First-principles data

Task: estimate the PET-OMAD-S+D3(BJ) (machine-learned potential) result for trigonal Ga6Te2SSe3 (space group P321).
Answer: atomic volume 24.2 Å³ per atom

Q: What does rev-vdW-DF2 give for V_Hf^{×} in trigonal HfPtSe4 (space group P-3m1) (periodic cell with 24 atoms)?
A: The mean outward NN displacement Δr around the defect is -0.013 angstrom and the displacement d_max of the most displaced host atom is 0.049 angstrom.